Calculated properties

Calculations on AuSr$_2$ (Fm$\bar{3}$m, cubic) with DFT-PBEsol yield an electronic density of states near the Fermi level (within about 0.2 eV) of 1.016 states/eV per atom, an average Fermi velocity of 3.714 10⁵ m/s, a Voigt–Reuss–Hill shear modulus of 6.28 GPa, a Young's modulus (Voigt–Reuss–Hill average) of 17.47 GPa, an elastic stiffness constant C$_{11}$ of 54.81 GPa and an elastic stiffness constant C$_{12}$ of 12.57 GPa. Calculations on LaPt2Zn2 (P4/mmm) with DFT-r2SCAN yield an electronic density of states near the Fermi level (within about 0.2 eV) of 0.446 states/eV per atom, a free-carrier plasma energy averaged over all directions of 5.253 eV, a Drude plasma frequency for light polarized in the basal plane of 5.877 eV, an intraband plasma energy for polarisation parallel to the c axis of 3.702 eV, a ρ$_{0λ}$ averaged over transport directions of 12.57 10⁻¹⁶ Ω m² and a resistivity–mean free path product in the basal plane of 10.15 10⁻¹⁶ Ω m². With optB88-vdW, we obtain for CsCl-type LaCd (Pm-3m) an electronic density of states near the Fermi level (within about 0.2 eV) of 1.351 states/eV per atom and an average Fermi velocity of 3.019 10⁵ m/s. With DFT-HSE06, we obtain for Hg5Se4Te (R-3m) (remark: doubtful) an electronic density of states near the Fermi level (within about 0.2 eV) of 0.309 states/eV per atom. Calculations on In4Te3 (R-3m) (on the lattice of Bi4Te3) with mTASK yield an electronic density of states near the Fermi level (within about 0.2 eV) of 0.393 states/eV per atom. With WC+SOC, we obtain for AlGaZnSc (Pmmm, orthorhombic) an electronic density of states near the Fermi level (within about 0.2 eV) of 0.306 states/eV per atom and an average Fermi velocity of 7.535 10⁵ m/s. Calculations on Mo2Ru4AgAl (R-3m) (-1.2% uniaxial strain along [0001]) with TM yield an electronic density of states near the Fermi level (within about 0.2 eV) of 0.328 states/eV per atom, an energy relative to the unstrained structure of 2.294 meV per atom and a tension-positive uniaxial stress of -4.147 GPa. With DFT (LDA), we obtain for TiZrSe$_2$Te$_2$ (P3m1, trigonal) (-0.5% strain applied along the [11$\bar{2}$0] axis) an electronic density of states near the Fermi level (within about 0.2 eV) of 0.349 states/eV per atom. Calculations on Al$_4$Ag (R$\bar{3}$m, rhombohedral) with PBEsol+SOC yield an electronic density of states near the Fermi level (within about 0.2 eV) of 0.352 states/eV per atom. With DFT-r2SCAN, we obtain for InAg$_3$Sb$_2$ (I4/mmm, tetragonal) (remark: doubtful) an electronic density of states near the Fermi level (within about 0.2 eV) of 0.352 states/eV per atom. Calculations on SrBaF$_2$ (R$\bar{3}$m, rhombohedral) (+1.5% (0001) biaxial strain) with r2SCAN+SOC yield an electronic density of states near the Fermi level (within about 0.2 eV) of 0.234 states/eV per atom, an energy relative to the unstrained structure of 2.764 meV per atom and an average in-plane stress (σ$_{xx}$ + σ$_{yy}$)/2 (tensile > 0) of 1.019 GPa. Calculations on NiRh$_3$La$_2$ (R$\bar{3}$m, rhombohedral) with DFT-PBEsol yield an electronic density of states near the Fermi level (within about 0.2 eV) of 0.564 states/eV per atom, a Voigt–Reuss–Hill shear modulus of 45.46 GPa, a Young's modulus (Voigt–Reuss–Hill average) of 123.5 GPa, an elastic stiffness constant C$_{11}$ of 220.7 GPa, an elastic stiffness constant C$_{12}$ of 109.4 GPa and an elastic stiffness constant C$_{13}$ of 105.5 GPa.